Calculated properties

formula & symmetry & case & theory & Bader charge of O (one atom 3.0 Å from the defect's centre) [e] & Bader charge of O (one atom 3.1 Å from the defect's centre) [e] & Bader charge of Si (one atom 3.4 Å from the defect's centre) [e] & Bader charge of Si (one atom 3.6 Å from the defect's centre) [e] & Bader charge of Si (one atom 3.8 Å from the defect's centre) [e] & Bader charge of Si (one atom 4.1 Å from the defect's centre) [e] \\
\hline
α-quartz silicon dioxide & No. 154 & Zr–P defect pair (Zr_Si–P_Si), in the q = +1 charge state & r²SCAN & -1.62 & -1.43 & 3.23 & 3.22 & 3.23 & 3.22 \\